| compound | symmetry | method | result |
|---|---|---|---|
| Mg2Zr3Au3 | P63/mcm | r2SCAN | states at Fermi level with spin-orbit coupling 0.53 per eV per atom |
| LaRhBi | #189 | r2SCAN | states at Fermi level with spin-orbit coupling 0.43 per eV per atom |
| Pt2AuZn7 | #156 | r2SCAN | states at Fermi level with spin-orbit coupling 0.28 per eV per atom |
| LaMgAuGa | #216 | r2SCAN | states at Fermi level with spin-orbit coupling 0.39 per eV per atom |
| Ba3In2Sn2 | #71 | r2SCAN | states at Fermi level with spin-orbit coupling 0.35 per eV per atom |
| HfRuPtGa | #119 | r2SCAN | states at Fermi level with spin-orbit coupling 0.23 per eV per atom |
| Zr6PtZn | #139 | r2SCAN | states at Fermi level with spin-orbit coupling 0.73 per eV per atom; cohesive energy with spin-orbit coupling 5.35 eV/atom |
| FeCoSn2 | #10 | r2SCAN | states at Fermi level with spin-orbit coupling 0.38 per eV per atom |
| Cu2IrO6 | Pnnm | r2SCAN | states at Fermi level with spin-orbit coupling 0.53 per eV per atom; cohesive energy with spin-orbit coupling 4.04 eV/atom |
| Pt14AgSb | #65 | r2SCAN | states at Fermi level with spin-orbit coupling 0.89 per eV per atom |
| Bi2CuZrS5 | Cmc21 | r2SCAN+rVV10 | states at Fermi level with spin-orbit coupling 0.22 per eV per atom |
| NiRh4Ir2Pt2 | #12 | r2SCAN | states at Fermi level with spin-orbit coupling 1.16 per eV per atom; cohesive energy with spin-orbit coupling 5.42 eV/atom |
| Sr2Pt7 | #166 | r2SCAN | states at Fermi level with spin-orbit coupling 0.45 per eV per atom |
| AuIn6Ge2 | #189 | r2SCAN | states at Fermi level with spin-orbit coupling 0.38 per eV per atom |
| VRh4Pt4 | I4/mmm | r2SCAN | states at Fermi level with spin-orbit coupling 0.76 per eV per atom; cohesive energy with spin-orbit coupling 5.44 eV/atom |
| ScMgPdPt | #216 | r2SCAN | states at Fermi level with spin-orbit coupling 0.48 per eV per atom |
| Tl2BiSbS4 | Imma | r2SCAN+rVV10 | states at Fermi level with spin-orbit coupling 0.02 per eV per atom |
| BiZr4N2S | P-6m2 | r2SCAN | states at Fermi level with spin-orbit coupling 0.46 per eV per atom |
| La3Pt2AgIn3 | #189 | r2SCAN | states at Fermi level with spin-orbit coupling 0.47 per eV per atom |
| Ti6GeBi2 | #189 | r2SCAN | states at Fermi level with spin-orbit coupling 0.59 per eV per atom |
| YAu7Ga5 | #44 | r2SCAN | states at Fermi level with spin-orbit coupling 0.22 per eV per atom |
| Ag2Au7Zn2 | #2 | r2SCAN | states at Fermi level with spin-orbit coupling 0.27 per eV per atom |
| Hf2Mn3Ru | #194 | r2SCAN | states at Fermi level with spin-orbit coupling 0.83 per eV per atom; cohesive energy with spin-orbit coupling 4.96 eV/atom |
| SrPt3In3 | #59 | r2SCAN | states at Fermi level with spin-orbit coupling 0.46 per eV per atom |
| Pd3Bi4 | #12 | r2SCAN | states at Fermi level with spin-orbit coupling 0.39 per eV per atom |
| Y6PtIn2 | #189 | r2SCAN | states at Fermi level with spin-orbit coupling 0.65 per eV per atom |
| HfZr12Zn3 | #123 | r2SCAN | states at Fermi level with spin-orbit coupling 0.89 per eV per atom; cohesive energy with spin-orbit coupling 4.92 eV/atom |
| Pd6PtBi | #123 | r2SCAN | states at Fermi level with spin-orbit coupling 0.98 per eV per atom |
| YPtCuSi2 | #129 | r2SCAN | states at Fermi level with spin-orbit coupling 0.30 per eV per atom; cohesive energy with spin-orbit coupling 5.38 eV/atom |
| Ca3Y4Te8 | #12 | r2SCAN+rVV10 | states at Fermi level with spin-orbit coupling 0.28 per eV per atom |
| Ti2IrPtCu2Al2 | #115 | r2SCAN | states at Fermi level with spin-orbit coupling 0.65 per eV per atom; cohesive energy with spin-orbit coupling 5.22 eV/atom |
| La4ZrSn3 | I4/mcm | r2SCAN | states at Fermi level with spin-orbit coupling 0.67 per eV per atom |